Pb substituting for Cu at the Σ5 (210)[001] symmetric tilt grain boundary in fcc Cu, one Pb atom per 0.14 nm² of boundary, pulled along its normal at 0 K with the lateral lattice held, 30-site bicrystal 3.6 Å across at its narrowest with boundaries 12 Å apart, strain counted from the clean bicrystal's length; r²SCAN (remark: not fully relaxed); largest void radius at 21% strain (measured to the nearest nucleus) 2.6 Å; largest lateral slip between neighbouring atoms (at 21% strain) 2.7 Å